Calculated properties

Formula; Case; Method; Remark; Nuclear quadrupole coupling constant C_Q of ⁶⁷Zn [MHz]
amorphous In-Zn oxide (In:Zn = 1:1); "Zn atom (bonded to 4 O; 3.58 Å from the defect) at interstitial H (charge -1; as a hydroxyl; nearest metals Zn at 2.5 Å, Zn at 2.5 Å, Zn at 2.6 Å, In at 2.6 Å and In at 2.6 Å)"; HSE06 on r2SCAN geometries; "such values missed their lab check; a learned potential made the glass; metals trap two of the electrons, and in HSE06 such forms are almost never as stable as charge +1; the sign means little, as η is near 1"; -22.7
a-InGaZnO4; Zn atom (bonded to 5 O at 1.98 to 2.25 Å), undefected host, quenched structure no. 8; HSE06 on r2SCAN geometries; "such values missed their lab check; a learned potential made the glass"; -17.3
a-In–Ga–Zn–O with cation ratio In:Ga:Zn = 3:1:2; "Zn atom (bonded to 4 O; 3.78 Å from the defect) at an O vacancy holding one H (charge +1; as H on metal; the missing O was bonded to 3 In and 1 Zn; nearest metals Zn at 1.7 Å, In at 2.2 Å, In at 2.5 Å, In at 2.6 Å and In at 3.4 Å)"; LAK on r2SCAN geometries; "such values missed their lab check; a learned potential made the glass; includes a lasting rearrangement of the glass"; 30.4
a-In–Ga–Zn–O with cation ratio In:Ga:Zn = 5:1:6; "Zn atom (bonded to 4 O; 2.75 Å from the defect) at interstitial H (charge -1; as H on metal; nearest metals Zn at 1.7 Å, Zn at 1.8 Å, Zn at 2.7 Å, Zn at 3.1 Å and Zn at 3.2 Å)"; LAK on r2SCAN geometries; "such values missed their lab check; a learned potential made the glass; usually not the lowest form at this charge"; 13.3
In-Zn-O in the amorphous phase (In:Zn at. ratio 1:3); Zn atom (bonded to 4 O at 1.94 to 2.08 Å), undefected host, quenched structure no. 1; r2SCAN with semicore states; "such values missed their lab check; a learned potential made the glass"; 31.1
a-In–Ga–Zn–O with cation ratio In:Ga:Zn = 1:3:6; "Zn atom (bonded to 5 O; 3.68 Å from the defect) at an O vacancy holding one H (charge -1; as H on metal; the missing O was bonded to 1 In, 1 Ga and 2 Zn; nearest metals Ga at 1.9 Å, Zn at 2.0 Å, Zn at 2.3 Å, In at 2.9 Å and Zn at 3.5 Å)"; LAK on r2SCAN geometries; "such values missed their lab check; a learned potential made the glass; it may ionize in a larger cell; metals trap two of the electrons, and in HSE06 such forms are almost never as stable as charge +1; the sign means little, as η is near 1"; 7.2
a-In–Ga–Zn–O with cation ratio In:Ga:Zn = 2:1:2; Zn atom (bonded to 3 O at 1.86 to 1.89 Å), undefected host, quenched structure no. 1; LAK on r2SCAN geometries; "such values missed their lab check; a learned potential made the glass"; 56.9
In-Zn-O in the amorphous phase (In:Zn at. ratio 5:1); Zn atom (bonded to 5 O at 1.98 to 2.35 Å), undefected host, quenched structure no. 1; HSE06 on r2SCAN geometries; "such values missed their lab check; a learned potential made the glass"; -16.8